| Formula | Space group | Case | Functional | a_iso(¹⁴N) [MHz] | Nitrogen-14 anisotropic hyperfine parameter (A∥ − a)/2 [MHz] | ¹⁴N nuclear quadrupole coupling constant [MHz] | Asymmetry parameter η | net unpaired spin inside the atomic Voronoi polyhedron [electrons] | net s-electron spin within the atom's projector augmented-wave sphere [electrons] |
|---|---|---|---|---|---|---|---|---|---|
| wurtzite aluminum nitride | P6_3mc, No. 186 | Ca-Ga pair (CaAl–GaAl), charge 0, spin 1/2, about C1 symmetry, nucleus: N with 3 Al at 1.88 to 1.90 Å and 1 Ga at 1.91 Å, 2.85 Å from the atom with the most spin | DFT-HSE06 | 3.56 | 3.58 | 1.25 | 0.03 | 0.062 | 0.002 |